First-principles data

We ran r2SCAN on Ti at the coincidence boundary between Mo (110) and hexagonal wurtzite AlN (000-1) terminated by N (one solute per 0.84 nm² of interface, lattice-matched at 6:5 surface cells with a 19.5° twist, mismatch strain of 1.4% and -0.6% taken up by AlN) (remark: not checked against measurements; an idealized interface, with no sites tried inside the AlN) and found that its free-surface segregation energy from a substitutional site in bulk Mo (negative if bound) (solute on the Mo fracture surface) is -0.08 eV.